DFT results

1:2 ordered perovskite barium magnesium niobium oxide, -3.6% axial strain in the [0001] direction; r²SCAN+rVV10; conduction-band effective mass: 0.74 m₀
beta-cuprous mercuric iodide, (100) plane strained biaxially by -1.2%; PBEsol; conduction-band effective mass: 0.16 m₀
GaSc2In2N5 (R3m); revPBE; conduction-band effective mass: 0.19 m₀
lanthanum yttrium oxide La₃YO₆ (#156), -3% axial strain in the [11̄00] direction; revPBE; conduction-band effective mass: 1.70 m₀
CSi3O8 (Cmmm); PBE+D3(BJ); conduction-band effective mass: 0.54 m₀
ordered Hf₀.₂₅Zr₀.₂₅Ti₀.₅O₂ (#21); PW91 (remark: doubtful); conduction-band effective mass: 0.77 m₀
Mg₂Ge₂N₃Cl₃ (#146), (101̄0) plane strained biaxially by +3.6%; AM05; conduction-band effective mass: 0.37 m₀
ordered Sc₀.₈Ga₀.₂N (#12); PBE; conduction-band effective mass: 0.31 m₀
lead mercury zinc sulfide PbHg₂Zn₂S₅ (#44); PBEsol; conduction-band effective mass: 0.46 m₀
Te₂Ta₂O₉ (#43); r²SCAN; conduction-band effective mass: 0.91 m₀
ordered Ge₀.₁₈₇₅Si₀.₈₁₂₅ (#6), (001) plane strained biaxially by +1.5%; PBE (remark: doubtful); conduction-band effective mass: 0.28 m₀
ordered GeS₀.₂₅Se₀.₇₅ (#25); r²SCAN+rVV10; conduction-band effective mass: 0.24 m₀
10H-carborundum (#156); TPSS; conduction-band effective mass: 0.47 m₀; vs measured: SiC (alpha, wurtzite, P63mc): electron mass = 0.6 m_e (300 K)
Na2ClI (Amm2); rev-vdW-DF2; conduction-band effective mass: 0.35 m₀
Ga7AlP3As5 (Cm); PBE; conduction-band effective mass: 0.08 m₀
ordered K₃OBr₀.₅I₀.₅ (#123); PBEsol; conduction-band effective mass: 0.33 m₀
PbTiO₃ (lead titanium oxide) (#221), lattice fixed to that of PbZrO₃; PBEsol (remark: doubtful); conduction-band effective mass: 0.75 m₀
TiSi₆C₇ (#160), (0001) plane strained biaxially by +1.5%; PBEsol; conduction-band effective mass: 1.00 m₀
scandium yttrium aluminum nitride ScYAl₂N₄ (#123); AM05; conduction-band effective mass: 0.26 m₀
ordered AlP₀.₅As₀.₅ (#160); r²SCAN; conduction-band effective mass: 0.32 m₀
chromium molybdenum oxide CrMoO₆, isolated sheet, biaxial in-plane strain ε = -0.5%; LDA; conduction-band effective mass: 0.88 m₀
lead tin hafnium oxide Pb₂SnHfO₆ (#160), -4.5% axial strain in the [112̄0] direction; PBE; conduction-band effective mass: 0.35 m₀
indium gallium aluminum arsenide In₂Ga₃AlAs₆ (#1); r²SCAN; conduction-band effective mass: 0.05 m₀
Hg₃S₂Se (#5); PBE+D3; conduction-band effective mass: 0.54 m₀
chalcopyrite lithium indium sulfide; LDA; conduction-band effective mass: 0.28 m₀
lanthanum bismuth gallium oxide LaBiGa₂O₆ (#121); r²SCAN; conduction-band effective mass: 0.37 m₀
NaCl-type sodium bromide; r²SCAN; conduction-band effective mass: 0.33 m₀
strontium hafnium lead oxide Sr₂HfPbO₆ (#225), at 4.5 gigapascals; PBEsol; conduction-band effective mass: 0.33 m₀
ordered RbAuI₂.₅Cl₀.₅ (#8); r²SCAN (remark: doubtful: the result may have an error that comes from the set-up or the analysis); conduction-band effective mass: 0.25 m₀
BaCuSF (P4/nmm); LDA; conduction-band effective mass: 0.48 m₀
AlB3N3P (Cm), +3% biaxial strain in the (001) plane, other dimensions held; PBEsol (remark: doubtful); conduction-band effective mass: 0.84 m₀
ordered Mg₀.₂₅Zn₀.₇₅O (#156), -1.6% axial strain in the [11̄00] direction; WC; conduction-band effective mass: 0.21 m₀